{"formula": "diamond cubic Si", "case": "point defect Mg_Si, charge 0, spin 1, about C3v symmetry, nucleus: Mg with 4 Si at 2.49 to 2.61 Å, part of the defect, 2.58 Å from the atom with the most spin", "xc": "HSE", "net unpaired spin inside the atomic Voronoi polyhedron [electrons]": 0.226, "l = 0 projected spin population in the atom's PAW sphere [electrons]": -0.003, "atomic p spin population ρp (PAW sphere) [electrons]": 0.038, "integrated d spin density inside the atomic PAW sphere [electrons]": 0.007}
{"formula": "4H-SiC", "sg": "P63mc", "case": "point defect Cr_Si, 4H polytype, charge 0, spin 1, on the quasi-cubic site of Si, about C3v symmetry, nucleus: Si with 4 C at 1.88 to 1.89 Å, 5.07 Å from the atom with the most spin", "xc": "DD-PBE0 on HSE06 geometries", "net unpaired spin inside the atomic Voronoi polyhedron [electrons]": 0.000}